Computed values

[PBE0-D3(BJ)//ωB97X-D3(BJ)] the gas-phase dissociative ionization e⁻ + In(iPr)2 → In(iPr)⁺ + iPr + 2 e⁻ (remark: not checked against measurements): 0 K thermochemical threshold energy = 7.24 eV
[B2GP-PLYP-D3(BJ)//ωB97X-D3(BJ)] gas-phase ion-pair dissociation e⁻ + BH2F → BHF⁺ + H⁻ + e⁻ (remark: not checked against measurements): 0 K thermochemical threshold energy = 11.80 eV
[PBE0-D3(BJ)//ωB97X-D3(BJ)] gas-phase dissociative ionization e⁻ + HiPr-amd → iPr-amd⁺ (rearranged) + H + 2 e⁻, parent molecule: N,N'-diisopropylacetamidine: 0 K thermochemical threshold energy = 9.52 eV
[r²SCAN-D4//ωB97X-D3(BJ)] GaH(NH2)⁻ + NH2 channel of dissociative attachment to GaH(NH2)2 in the gas phase (remark: not checked against measurements): 0 K thermochemical threshold energy = 2.54 eV